Computed values

* Eu2O2Te [I4/mmm]: r²SCAN average Bader volume per Eu atom 17.5 Å3, average Bader volume per O atom 13.5 Å3, average Bader volume per Te atom 43.8 Å3
* Ir$_2$LaNSi$_2$ [I4/mmm]: r²SCAN average Bader volume per La atom 20.8 Å3, average Bader volume per Ir atom 23.0 Å3, average Bader volume per Si atom 6.9 Å3, average Bader volume per N atom 15.5 Å3
* Mn2CoPd [P4/mmm]: r²SCAN average Bader volume per Mn atom 11.2 Å3, average Bader volume per Co atom 13.3 Å3, average Bader volume per Pd atom 17.9 Å3
* Ba$_2$CuNi$_4$Si$_4$ [C2/m]: r²SCAN average Bader volume per Ba atom 27.3 Å3, average Bader volume per Ni atom 15.4 Å3, average Bader volume per Cu atom 11.2 Å3, average Bader volume per Si atom 19.0 Å3
* CaCu4Si2 [I4/mcm]: r²SCAN average Bader volume per Ca atom 13.6 Å3, average Bader volume per Cu atom 13.3 Å3, average Bader volume per Si atom 17.7 Å3
* Na$_2$W$_2$O$_7$ (sodium ditungstate) [Cmce]: r²SCAN average Bader volume per Na atom 8.7 Å3, average Bader volume per W atom 10.6 Å3, average Bader volume per O atom 17.0 Å3
* PdPt$_8$Ru$_2$ [C2/m]: r²SCAN average Bader volume per Ru atom 13.0 Å3, average Bader volume per Pd atom 13.7 Å3, average Bader volume per Pt atom 15.6 Å3
* F$_2$Ge$_2$O$_3$ [P$\bar{1}$]: r²SCAN average Bader volume per Ge atom 6.0 Å3, average Bader volume per O atom 11.4 Å3, average Bader volume per F atom 11.1 Å3
* Am$_2$CoO$_4$ [P$\bar{1}$]: r2SCAN+U average Bader volume per Co atom 8.0 Å3, average Bader volume per Am atom 18.0 Å3, average Bader volume per O atom 12.0 Å3
* Cl$_6$GeK$_2$Sr [R3]: r2SCAN+rVV10 average Bader volume per K atom 22.3 Å3, average Bader volume per Sr atom 18.6 Å3, average Bader volume per Ge atom 16.4 Å3, average Bader volume per Cl atom 35.8 Å3
* LaPd$_2$Si$_2$ [P4/nmm]: r²SCAN average Bader volume per La atom 20.7 Å3, average Bader volume per Pd atom 20.1 Å3, average Bader volume per Si atom 15.5 Å3
* Cs8SI3Cl3 [R-3m]: r2SCAN+rVV10 average Bader volume per Cs atom 41.3 Å3, average Bader volume per S atom 44.0 Å3, average Bader volume per I atom 62.4 Å3, average Bader volume per Cl atom 40.7 Å3
* LaSnY [I4/mmm]: r²SCAN average Bader volume per La atom 28.6 Å3, average Bader volume per Y atom 23.0 Å3, average Bader volume per Sn atom 45.9 Å3
* CsK$_2$O$_5$Pu [Immm]: r2SCAN+U average Bader volume per Cs atom 34.8 Å3, average Bader volume per K atom 20.1 Å3, average Bader volume per Pu atom 12.9 Å3, average Bader volume per O atom 16.4 Å3
* BaF$_7$Sb [P2$_1$/c]: r²SCAN average Bader volume per Ba atom 24.9 Å3, average Bader volume per Sb atom 8.2 Å3, average Bader volume per F atom 15.1 Å3
* Ag$_3$C$_2$O$_6$ [P$\bar{1}$]: r2SCAN+rVV10 average Bader volume per Ag atom 17.7 Å3, average Bader volume per C atom 2.9 Å3, average Bader volume per O atom 13.3 Å3
* SrInMoF6 [P-31c]: r2SCAN+U average Bader volume per Sr atom 18.4 Å3, average Bader volume per In atom 29.9 Å3, average Bader volume per Mo atom 13.4 Å3, average Bader volume per F atom 17.3 Å3
* Mn(SO$_4$)$_2$·2H$_2$O [P$\bar{1}$]: r2SCAN+U+rVV10 average Bader volume per Mn atom 6.7 Å3, average Bader volume per H atom 1.4 Å3, average Bader volume per S atom 3.5 Å3, average Bader volume per O atom 14.6 Å3
* C4H8ClN [P21/c]: r2SCAN+rVV10 average Bader volume per C atom 12.9 Å3, average Bader volume per H atom 5.1 Å3, average Bader volume per N atom 13.1 Å3, average Bader volume per Cl atom 34.2 Å3
* AuPd$_2$Y$_8$ [C2/m]: r²SCAN average Bader volume per Y atom 21.9 Å3, average Bader volume per Pd atom 39.4 Å3, average Bader volume per Au atom 44.2 Å3
* Na$_3$O$_8$Sr [Fmmm]: r²SCAN average Bader volume per Na atom 8.2 Å3, average Bader volume per Sr atom 16.6 Å3, average Bader volume per O atom 14.9 Å3
* SrBePaN3 [P21/m]: r²SCAN average Bader volume per Sr atom 17.8 Å3, average Bader volume per Be atom 1.6 Å3, average Bader volume per Pa atom 17.4 Å3, average Bader volume per N atom 17.4 Å3
* AsHMg$_2$ [P2$_1$/m]: r²SCAN average Bader volume per Mg atom 7.2 Å3, average Bader volume per As atom 50.7 Å3, average Bader volume per H atom 19.2 Å3
* GaSbTi [P4/nmm]: r²SCAN average Bader volume per Ti atom 11.5 Å3, average Bader volume per Ga atom 18.6 Å3, average Bader volume per Sb atom 27.7 Å3